Calculated properties

PBEsol ΔSCF on r2SCAN+rVV10 geometries predicts that a C atom (in C2H5Zn; bonded to 3 H and C) of reacted ZnEt2 (split into C2H5Zn (on Ru) and C2H5 (on Ru)) on Ru(0001), with a quarter layer of O in hcp hollows (2×2) (coverage 0.57 per nm²) (remark: not checked against measurements; other products may be lower) has a core-level C 1s binding-energy shift (relative to C bonded to 3 H and C in gaseous ZnEt2, after adding the adsorbate-free surface's work function) of -1.11 eV.

PBEsol ΔSCF on r2SCAN+rVV10 geometries gives a C atom (in C3H9O5Si; bonded to 3 H and O; one of 3 alike) of the adsorbed product of the step O-SiMe(OMe)2* + O3 → O-Si(OMe)2(OOOMe)* (earlier: SiMe(OMe)3 binds at O-H and loses OMe as MeOH) on α-cristobalite SiO2(101) surface with 4.9 single silanol groups per nm² (coverage 0.61 per nm²) (remark: not checked against measurements; the product may have lower forms) a core-level C 1s binding-energy shift (relative to C bonded to 3 H and O in gaseous SiMe(OMe)3) of 0.19 eV.